the aqueous cleavage of the Si-O bond of C8H24O4Si4 (SMILES C[Si]1(C)O[Si](C)(C)O[Si:1](C)(C)[O:2][Si](C)(C)O1, between its mapped atoms) by acid hydrolysis with H3O⁺, 3 further explicit waters, etchant at 1 mol/L, an alternative to the lowest path found, direct path with no adduct
functional: ωB97M-V/SMD//B3LYP-D4
remark: this method missed its lab check; probably too high, as the hydronium must stay beside the bond
Gibbs free energy barrier at 25 °C (largest rise from the reactants or any preceding minimum): 99.1 kJ mol⁻¹

aqueous etch step in which HF breaks the Si-O bond of the Sn-silicate cluster Si(OH)3-OSn(OH)3, plus 3 explicit H2O, etchant conc. 1 M, proceeding associatively on a path other than the lowest found
functional: LC-ωPBE-D3(BJ)/SMD//B3LYP-D4
remark: this method missed its lab check; the metal has fewer neighbors than in many solids, so may react far more easily than its film; the metal may hold too few waters; forms with a further bridge, which can be much lower, were left out
Gibbs free energy barrier at 25 °C (largest rise from the reactants or any preceding minimum): 64.9 kJ mol⁻¹

cleavage of the Si–N bond of the silicon nitride cluster model Si(NHSiH3)F2-NHSiH3 by HF in aqueous solution, associative pathway, 3 additional explicit waters, etchant concentration 1 mol/L
functional: r²SCAN-D4/SMD//B3LYP-D4
remark: this method missed its lab check; ωB97M-V's Si-N barriers are far below those from measured etch rates
Gibbs free energy barrier at 25 °C (largest rise from the reactants or any preceding minimum): 33.5 kJ mol⁻¹
log10(k_Eyring/s⁻¹) per bond at 25 °C with 1 mol/L etchant: 6.9

aqueous Ga-O scission with H3PO4 as the etching species (Ga(OH)2(H2O)-OGa(OH)2(H2O) cluster for Ga2O3), 3 added explicit waters, c(etchant) = 1 mol/L, via initial addition of the new group to the metal
functional: ωB97M-V/SMD//B3LYP-D4
remark: this method missed its lab check; the metal has fewer neighbors than in many solids, so may react far more easily than its film; the metal may hold too few waters; ωB97M-V's barriers on metals are below measured ones; forms with a further bridge, which can be much lower, were left out
Gibbs free energy barrier at 25 °C (largest rise from the reactants or any preceding minimum): 35.1 kJ mol⁻¹
log10(k_Eyring/s⁻¹) per bond at 25 °C with 1 mol/L etchant: 6.6

Ge-H oxidation of GeH3-H by H2O2(aq), 3 extra explicit waters, c(etchant) = 1 mol/L, oxidation in one step
functional: ωB97M-V/C-PCM//B3LYP-D4
remark: this method missed its lab check; B3LYP-D4 and ωB97M-V disagree, so the saddle may be misplaced; probably too high, as this functional overestimates saddles with a long O-O bond; ωB97M-V's barriers for Ge and SiGe are far above those from measured etch rates
Gibbs free energy barrier at 25 °C (largest rise from the reactants or any preceding minimum): 176.2 kJ mol⁻¹
log10(k_Eyring/s⁻¹) per bond at 25 °C with 1 mol/L etchant: -18.1

aqueous-phase hydrolysis of the Si-O linkage by water in the Si(OSiH3)(OH)2-OSiH3 cluster representing SiO2, microsolvated by 3 additional waters, in pure water, associative channel, not the lowest located
functional: ωB97M-V/SMD//B3LYP-D4
remark: this method missed its lab check
Gibbs free energy barrier at 25 °C (largest rise from the reactants or any preceding minimum): 93.7 kJ mol⁻¹

the aqueous cleavage of the Si-H bond of Si(SiH3)2(OH)-H (a cluster model of silicon) by OH⁻, 3 further explicit waters, etchant at 1 mol/L, associative path
functional: ωB97M-V/C-PCM//B3LYP-D4
remark: this method missed its lab check
Gibbs free energy barrier at 25 °C (largest rise from the reactants or any preceding minimum): 49.0 kJ mol⁻¹
log10(k_Eyring/s⁻¹) per bond at 25 °C with 1 mol/L etchant: 4.2

aqueous silicon–hydrogen bond oxidation in the Si(SiH3)(OH)2–H cluster model of Si with H2O2 as the oxidizer, alternative path (not the lowest found) via multi-step oxidation, 3 extra explicit waters, 1 M etchant
functional: LC-ωPBE-D3(BJ)/SMD//B3LYP-D4
remark: this method missed its lab check
Gibbs free energy barrier at 25 °C (largest rise from the reactants or any preceding minimum): 142.8 kJ mol⁻¹

aqueous oxidation of the Si-Si bond of Si(SiH3)(SnH3)(OH)-SiH3 (a cluster model of SiGeSn) by HO2⁻, 3 more waters included explicitly, 1 mol dm⁻³ etchant, oxidation proceeds stepwise
functional: LC-ωPBE-D3(BJ)/SMD//B3LYP-D4
remark: this method missed its lab check; a lower path may exist
Gibbs free energy barrier at 25 °C (largest rise from the reactants or any preceding minimum): 77.5 kJ mol⁻¹
log10(k_Eyring/s⁻¹) per bond at 25 °C with 1 mol/L etchant: -0.8

aqueous-phase hydrolysis of the Si-Ge linkage by water in the SiH3-GeH3 cluster representing SiGe, microsolvated by 3 additional waters, in pure water, associative channel, not the lowest located
functional: DLPNO-CCSD(T)/CBS//B3LYP-D4 plus ωB97M-V/SMD solvation
remark: this method missed its lab check; rough, as a constrained structure stands in for a saddle; ωB97M-V's barriers for Ge and SiGe are far above those from measured etch rates
Gibbs free energy barrier at 25 °C (largest rise from the reactants or any preceding minimum): 130.9 kJ mol⁻¹

aqueous SiH3-Cl + H2O reaction (Si-Cl cleavage), associative pathway in pure water, 3 extra explicit H2O
functional: DLPNO-CCSD(T)/CBS//B3LYP-D4 plus ωB97M-V/SMD solvation
remark: this method missed its lab check
Gibbs free energy barrier at 25 °C (largest rise from the reactants or any preceding minimum): 33.5 kJ mol⁻¹
base-10 logarithm of the per-bond Eyring rate (s⁻¹) in neat water at 25 °C: 6.9

cleavage of the Si-H bond in Si(OH)F2-H by aqueous F⁻, plus 3 explicit H2O, etchant conc. 1 M, proceeding associatively on a path other than the lowest found
functional: ωB97M-V/C-PCM//B3LYP-D4
remark: this method missed its lab check
Gibbs free energy barrier at 25 °C (largest rise from the reactants or any preceding minimum): 106.8 kJ mol⁻¹

Si(NH2)-NH + HF/H3O⁺ reaction (aq, Si–N cleavage, corner site of the Si4(NH)6 cage model of silicon nitride, other corners bearing H), 3 extra explicit H2O, [preassociated etchant] = 1 M, direct route, no adduct
functional: LC-ωPBE-D3(BJ)/SMD//B3LYP-D4
remark: this method missed its lab check; ωB97M-V's Si-N barriers are far below those from measured etch rates
Gibbs free energy barrier at 25 °C (largest rise from the reactants or any preceding minimum): 16.1 kJ mol⁻¹
log10 of the pseudo-first-order Eyring rate constant per bond in s⁻¹ at 25 °C and 1 mol/L preassociated etchant: 10.0

H2SO4-assisted hydrolysis of the Si–O bond in the SiO2 cluster model SiF3-OSi(OH)3 in aqueous solution, 3 additional explicit water molecules, 1 M preassociated etchant, associative pathway
functional: ωB97M-V/SMD//B3LYP-D4
remark: this method missed its lab check
Gibbs free energy barrier at 25 °C (largest rise from the reactants or any preceding minimum): 46.3 kJ mol⁻¹
log10 of the pseudo-first-order Eyring rate constant per bond in s⁻¹ at 25 °C and 1 mol/L preassociated etchant: 4.7

the aqueous cleavage of the Si-N bond of Si(NH2)3-NH2 (a cluster model of silicon nitride) by OH⁻ with N(CH3)4⁺, 3 further explicit waters, etchant at 1 mol/L, its parts already together, associative path
functional: r²SCAN-D4/SMD//B3LYP-D4
remark: this method missed its lab check; ωB97M-V's Si-N barriers are far below those from measured etch rates
Gibbs free energy barrier at 25 °C (largest rise from the reactants or any preceding minimum): 64.3 kJ mol⁻¹
log10 of the pseudo-first-order Eyring rate constant per bond in s⁻¹ at 25 °C and 1 mol/L preassociated etchant: 1.5

HF2⁻-mediated Si–N bond breaking in the Si(NH2)(OH)2-NH2 cluster model of silicon nitride in water, associative pathway, 3 additional explicit waters, etchant concentration 1 mol/L
functional: r²SCAN-D4/SMD//B3LYP-D4
remark: this method missed its lab check; ωB97M-V's Si-N barriers are far below those from measured etch rates
Gibbs free energy barrier at 25 °C (largest rise from the reactants or any preceding minimum): 40.2 kJ mol⁻¹
log10(k_Eyring/s⁻¹) per bond at 25 °C with 1 mol/L etchant: 5.8

the aqueous cleavage of the Si-B bond of SiH2(OH)-BH3⁻ (a cluster model of boron-doped silicon) by OH⁻, 3 further explicit waters, etchant at 1 mol/L, direct path with no adduct
functional: DLPNO-CCSD(T)/CBS//B3LYP-D4 plus ωB97M-V/SMD solvation
remark: this method missed its lab check; continuum solvation is poor at so high a charge
Gibbs free energy barrier at 25 °C (largest rise from the reactants or any preceding minimum): 159.4 kJ mol⁻¹
log10(k_Eyring/s⁻¹) per bond at 25 °C with 1 mol/L etchant: -15.1

aqueous Ge–H oxidation reaction between CH3C(O)OOH and the GeH2(GeH3)-H cluster model of Ge, 3 extra explicit waters, c(etchant) = 1 mol/L, oxidation in one step
functional: PBE0-D3(BJ)/SMD//B3LYP-D4
remark: this method missed its lab check; B3LYP-D4 and ωB97M-V disagree, so the saddle may be misplaced; ωB97M-V's barriers for Ge and SiGe are far above those from measured etch rates
Gibbs free energy barrier at 25 °C (largest rise from the reactants or any preceding minimum): 100.4 kJ mol⁻¹
log10(k_Eyring/s⁻¹) per bond at 25 °C with 1 mol/L etchant: -4.8

Si-H oxidation of Si(OH)F2-H by HO2⁻(aq), 3 more waters included explicitly, 1 mol dm⁻³ etchant, oxidation proceeds stepwise
functional: ωB97M-V/C-PCM//B3LYP-D4
remark: this method missed its lab check; probably too high, as this functional overestimates saddles with a long O-O bond
Δ‡G at 25 °C (greatest increase from the reactants or any preceding local minimum, counting those off the path): 84.0 kJ mol⁻¹
log10(k_Eyring/s⁻¹) per bond at 25 °C with 1 mol/L etchant: -1.9

reaction of aqueous H3PO4 with SiH(SiH3)2-H (a cluster model of silicon) that breaks the Si-H bond, 3 extra explicit H2O, [etchant] = 1 M, direct route, no adduct
functional: r²SCAN-D4/SMD//B3LYP-D4
remark: this method missed its lab check
Gibbs free energy barrier at 25 °C (largest rise from the reactants or any preceding minimum): 99.7 kJ mol⁻¹
log10(k_Eyring/s⁻¹) per bond at 25 °C with 1 mol/L etchant: -4.7

silicon–hydrogen bond scission in Si(OH)3-H on reaction with HF2⁻ under aqueous conditions, associative pathway, 3 additional explicit waters, etchant concentration 1 mol/L
functional: r²SCAN-D4/SMD//B3LYP-D4
remark: this method missed its lab check
Gibbs free energy barrier at 25 °C (largest rise from the reactants or any preceding minimum): 40.6 kJ mol⁻¹
log10(k_Eyring/s⁻¹) per bond at 25 °C with 1 mol/L etchant: 5.7

the aqueous cleavage of the Si-N bond of SiF2-NH in the ring SiF2NH(SiH2NH)2 (a cluster model of silicon nitride) by water, 3 further explicit waters, in pure water, associative path
functional: ωB97M-V/C-PCM//B3LYP-D4
remark: this method missed its lab check; ωB97M-V's Si-N barriers are far below those from measured etch rates
Gibbs free energy barrier at 25 °C (largest rise from the reactants or any preceding minimum): 64.3 kJ mol⁻¹
base-10 logarithm of the per-bond Eyring rate (s⁻¹) in neat water at 25 °C: 1.5

aqueous Y-O scission with HCl as the etching species (YF2(H2O)-OY(OH)2(H2O) cluster for Y2O3), microsolvated by 3 additional H2O, c(preassociated etchant) = 1 mol/L, entering ligand first adds to the metal center
functional: r²SCAN-D4/SMD//B3LYP-D4
remark: this method missed its lab check; rough, as its top isn't a saddle; the metal has fewer neighbors than in many solids, so may react far more easily than its film; the metal may hold too few waters; ωB97M-V's barriers on metals are below measured ones; forms with a further bridge, which can be much lower, were left out
Gibbs free energy barrier at 25 °C (largest rise from the reactants or any preceding minimum): 37.8 kJ mol⁻¹
log10 of the pseudo-first-order Eyring rate constant per bond in s⁻¹ at 25 °C and 1 mol/L preassociated etchant: 6.2

aqueous oxidation of the Ge-H bond of GeH(GeH3)2-H (a cluster model of germanium) by H2O2 with F⁻, extra explicit H2O: 3, etchant: 1 M and preassociated, oxidation: single-step
functional: r²SCAN-D4/SMD//B3LYP-D4
remark: this method missed its lab check; B3LYP-D4 and ωB97M-V disagree, so the saddle may be misplaced; ωB97M-V's barriers for Ge and SiGe are far above those from measured etch rates
Gibbs free energy barrier at 25 °C (largest rise from the reactants or any preceding minimum): 91.7 kJ mol⁻¹
log10 of the pseudo-first-order Eyring rate constant per bond in s⁻¹ at 25 °C and 1 mol/L preassociated etchant: -3.3